Simulation summary

Calculations on an H atom (of a hydroxyl; nearest O at 0.973 and 2.18 Å; its O has In at 2.12 Å (which has 4 O), In at 2.32 Å (5 O), In at 2.60 Å (6 O)) at interstitial H (charge +1; as a hydroxyl; nearest metals In at 2.5 Å, In at 2.7 Å, In at 2.8 Å, Zn at 2.9 Å and Zn at 3.1 Å) in amorphous phase of In-Ga-Zn-O with 2:1:3 cation stoichiometry with r2SCAN meta-GGA (remark: such values missed their lab check, which had only other elements; a learned potential made the glass) yield a nuclear quadrupole coupling constant C_Q of ²H of 0.280 MHz and a η (EFG) of 0.06.

Calculations on an H atom (neighbours In at 1.94 Å (which has 5 O), In at 2.08 Å (5 O); nearest O at 2.66 and 2.67 Å) at interstitial H (charge -1; as H on metal; nearest metals In at 1.9 Å, In at 2.1 Å, In at 2.9 Å, In at 3.3 Å and In at 3.4 Å) in amorphous In2O3 with r2SCAN meta-GGA (remark: such values missed their lab check, which had only other elements; a learned potential made the glass; usually not the lowest form at this charge) yield a nuclear quadrupole coupling constant C_Q of ²H of 0.050 MHz and a η (EFG) of 0.09.

With LAK on r2SCAN geometries, we obtain for an H atom (of a hydroxyl; nearest O at 0.972 and 2.17 Å; its O has Ga at 1.89 Å (which has 4 O), Ga at 1.92 Å (5 O)) at interstitial H (charge -1; as a hydroxyl; nearest metals Ga at 2.6 Å, Ga at 2.6 Å, Ga at 2.8 Å, Ga at 3.4 Å and Zn at 3.4 Å) in amorphous phase of In-Ga-Zn-O with 2:3:1 cation stoichiometry (remark: such values missed their lab check, which had only other elements; a learned potential made the glass; it may ionize in a larger cell; metals trap two of the electrons, and in HSE06 such forms are almost never as stable as charge +1) a nuclear quadrupole coupling constant C_Q of ²H of 0.274 MHz and a η (EFG) of 0.07.

With HSE06 on r2SCAN geometries, we obtain for an H atom (of a hydroxyl; nearest O at 0.977 and 1.91 Å; its O has In at 2.23 Å (which has 6 O), In at 2.26 Å (6 O), In at 2.48 Å (6 O)) at interstitial H (charge -1; as a hydroxyl; nearest metals In at 2.4 Å, In at 2.7 Å, In at 2.8 Å, Ga at 2.9 Å and In at 3.4 Å) in amorphous phase of In-Ga-Zn-O with 10:1:1 cation stoichiometry (remark: such values missed their lab check, which had only other elements; a learned potential made the glass; the structure isn't a minimum in HSE06; it may ionize in a larger cell; metals trap two of the electrons, and in HSE06 such forms are almost never as stable as charge +1; includes a lasting rearrangement of the glass) a nuclear quadrupole coupling constant C_Q of ²H of 0.263 MHz and a η (EFG) of 0.03.

Calculations on an H atom (of a hydroxyl; nearest O at 0.968 and 2.68 Å; its O has Ga at 1.89 Å (which has 4 O), Ga at 1.94 Å (4 O)) at interstitial H (charge +1; as a hydroxyl; nearest metals Ga at 2.5 Å, Ga at 2.6 Å, Ga at 3.1 Å, Ga at 3.4 Å and Ga at 3.5 Å) in amorphous ternary oxide containing gallium and zinc in a mole ratio of 5 to 1 with LAK on r2SCAN geometries (remark: such values missed their lab check, which had only other elements; a learned potential made the glass) yield a nuclear quadrupole coupling constant C_Q of ²H of 0.293 MHz and a η (EFG) of 0.09.

Calculations on an H atom (of a hydroxyl; nearest O at 0.993 and 1.61 Å; its O has Ga at 1.84 Å (which has 5 O), Zn at 1.93 Å (4 O)) at interstitial H (charge +1; as a hydroxyl; nearest metals Zn at 2.5 Å, Ga at 2.5 Å, Ga at 2.6 Å, Zn at 2.6 Å and Ga at 2.7 Å) in amorphous phase of In-Ga-Zn-O with 1:4:1 cation stoichiometry with HSE06 on r2SCAN geometries (remark: such values missed their lab check, which had only other elements; a learned potential made the glass) yield a nuclear quadrupole coupling constant C_Q of ²H of 0.199 MHz and a η (EFG) of 0.10.

With LAK on r2SCAN geometries, we obtain for an H atom (neighbours Zn at 1.64 Å (which has 3 O), In at 2.07 Å (5 O); nearest O at 2.49 and 2.58 Å) at an O vacancy holding one H (charge -1; as H on metal; the missing O was bonded to 2 In and 2 Zn; nearest metals Zn at 1.9 Å, In at 1.9 Å, Zn at 2.1 Å, In at 2.4 Å and Zn at 2.7 Å) in amorphous ternary oxide containing indium and zinc in a mole ratio of 1 to 3 (remark: such values missed their lab check, which had only other elements; a learned potential made the glass; it may ionize in a larger cell; metals trap two of the electrons, and in HSE06 such forms are almost never as stable as charge +1) a nuclear quadrupole coupling constant C_Q of ²H of 0.069 MHz and a η (EFG) of 0.07.

With r2SCAN meta-GGA, we obtain for an H atom (neighbours Ga at 1.58 Å (which has 3 O), Zn at 1.89 Å (4 O); nearest O at 2.71 and 2.74 Å) at an O vacancy holding one H (charge -1; as H on metal; the missing O was bonded to 1 Ga and 3 Zn; nearest metals Zn at 1.7 Å, Ga at 2.1 Å, Zn at 2.5 Å, Zn at 2.8 Å and In at 2.8 Å) in amorphous phase of In-Ga-Zn-O with 2:1:2 cation stoichiometry (remark: such values missed their lab check, which had only other elements; a learned potential made the glass; it may ionize in a larger cell; metals trap two of the electrons, and in HSE06 such forms are almost never as stable as charge +1) a nuclear quadrupole coupling constant C_Q of ²H of 0.081 MHz and a η (EFG) of 0.18.

With r2SCAN meta-GGA, we obtain for an H atom (of a hydroxyl; nearest O at 0.970 and 2.28 Å; its O has In at 2.16 Å (which has 6 O), In at 2.19 Å (6 O), In at 2.40 Å (4 O)) at interstitial H (charge -1; as a hydroxyl; nearest metals In at 2.5 Å, In at 2.5 Å, In at 2.6 Å, In at 2.8 Å and Ga at 3.0 Å) in amorphous ternary oxide containing indium and gallium in a mole ratio of 1 to 1 (remark: such values missed their lab check, which had only other elements; a learned potential made the glass; metals trap two of the electrons, and in HSE06 such forms are almost never as stable as charge +1; includes a lasting rearrangement of the glass) a nuclear quadrupole coupling constant C_Q of ²H of 0.290 MHz and a η (EFG) of 0.01.